Calculated properties

[r2SCAN] GaN (0001) bearing three Cl atoms for each four Ga atoms of the top layer, recoil ejection of GaCl from the surface, outward normal kick, whole GaCl moiety with shared ligands, anchored by 3 Ga-N, 1 Ga-Cl and 1 Cl-Ga bonds, Ga 2.12 Å below the highest atom, 1.05 nm² cell, 0 K: mean Bader charge of the Cl bonded to it (before the kick) = -0.59 e, mean Bader charge of the Ga bonded to it (before the kick) = 1.62 e, mean Bader charge of the N bonded to it (before the kick) = -1.57 e